Computed values

## Cd1 Mg1 S1 Te1 in Pmm2, #25, -1.5% isotropic strain within the (100) plane
r2SCAN results
lowest optical phonon at the zone centre (negative if imaginary): 54.11 cm⁻¹
mean electronic relative permittivity: 5.447
long-wavelength refractive index (mean over directions): 2.334

## Fe2 Hg1 Y3 in P4/mmm, #123
HSE06 results
remark: not the ground state; doubtful
lowest optical phonon at the zone centre (negative if imaginary): 61.16 cm⁻¹